{"compound": "Te2Zr", "space_group": "P6_3mc", "system": "nanosheet, layer count 2", "method": "r²SCAN+D3(BJ)", "mean distance to the nearest neighbour [Å]": 2.906, "height between the outermost atoms [Å]": 10.43, "mean spacing of the layers [Å]": 6.889}